Computed values

According to SevenNet-l3i5+D3(BJ) (machine-learned potential), ZrHfGe₂O₈ (space group I4̄, tetragonal) has a volume of 10.5 A^3/atom.